Computed values

Crystal  Symmetry  Functional  Result
Ba2InO3Cl  P4/nmm, #129  r2SCAN  electrons per atom (filled shells, O 2p) 5.2; band centre from the valence band top (filled shells, O 2p) -1.40 eV; electrons per atom (filled shells, Cl 3p) 5.7; band centre from the valence band top (filled shells, Cl 3p) -2.79 eV
Ca7NiIr2O12  R32, #155  HSE06  calculated least direct gap 1.37 eV
Ac2SnO2  I4/mmm  r²SCAN+rVV10  electrons per atom (filled shells, Sn 5p) 2.7; band centre from the valence band top (filled shells, Sn 5p) -0.76 eV; electrons per atom (filled shells, O 2p) 4.5; band centre from the valence band top (filled shells, O 2p) -3.58 eV
SrPdZn2Al  Imm2, #44  r2SCAN  interband ε2 (0.5 eV) 72; interband ε2 (0.75 eV) 51; interband ε2 (1 eV) 46; interband ε2 (1.25 eV) 34; interband ε2 (1.5 eV) 28; interband ε2 (2 eV) 13
La2FeIr4P3  P-4m2, #115  r2SCAN  bulk modulus 186 GPa
ScNi5Ge2  Immm, #71  r2SCAN  volume 13.1 Å³ per atom
YNiPdIn  F-43m  r2SCAN  states at the Fermi level per eV per atom of its element (Y 4d) 0.55; states at the Fermi level per eV per atom of its element (Ni 3d) 0.66; states at the Fermi level per eV per atom of its element (Pd 4d) 0.23; states at the Fermi level per eV per atom of its element (In 5s) 0.043; states at the Fermi level per eV per atom of its element (In 5p) 0.53
CuAg4  C2/m, #12  r2SCAN  absorption of a small sphere in water (400 to 700 nm) 42 μm²/μm³; absorption of a small sphere in water (700 to 1350 nm) 0.49 μm²/μm³
Ca2ZrPt3Ge4  P-4m2, #115  r2SCAN  states at Fermi level with spin-orbit coupling 0.37 per eV per atom
Pu2AsCl2  P-3m1, #164  r²SCAN+rVV10  volume 27.2 Å³ per atom
Sc3NbRh4  P4/mmm, #123  r2SCAN  mean Bader basin volume (Sc) 10.0 Å³; mean Bader basin volume (Nb) 14.2 Å³; mean Bader basin volume (Rh) 21.6 Å³
Mg2ZnGa5  Pbam  r2SCAN  colour CIELAB (L*) 95; colour CIELAB (a*) 1; colour CIELAB (b*) 2; colour CIELAB (C*) 2
Sc2Hf3Co2  C2/m, #12  r2SCAN  states at Fermi level with spin-orbit coupling 0.66 per eV per atom; cohesive energy with spin-orbit coupling 5.22 eV/atom
GdSBr  P2_1/c, #14  r²SCAN+rVV10  net moment 0.00 μB per atom
LaAcFeN3  P2_1/m, #11  r2SCAN  electron mass (along b) 0.72 m_e; electron mass (at 11° from a) 1.4 m_e; electron mass (at 11° from the normal to the ab plane) 1.7 m_e
SrCaZnSb2  Cmc21  r²SCAN+rVV10  mean Bader basin volume (Sr) 21.8 Å³; mean Bader basin volume (Ca) 14.3 Å³; mean Bader basin volume (Zn) 18.7 Å³; mean Bader basin volume (Sb) 45.7 Å³